First-principles data

Crystal, Space group, System, Method, Remark, Result, experimental value
zinc-blende GeSi, F-43m, Ag on Ge's site, r2SCAN with HSE06 band edges, less sure for a partly filled d or f shell, (-/0) defect level above the top of the valence band 0.59 eV; (-/0) defect level below the bottom of the conduction band 0.50 eV, -
diamond cubic Si, -, Mn(Si) center, DD-RSH-CAM, less sure for a partly filled d or f shell; a charge may not be stable; this method missed its lab check, (0/+) defect level above the top of the valence band 0.11 eV; (0/+) defect level below the bottom of the conduction band 0.97 eV, "Si (Fd-3m): defect level above the valence band = 0.34 eV (for Mn, donor 0/+, substitutional), defect level below the conduction band = 0.43 eV (for Mn, donor)"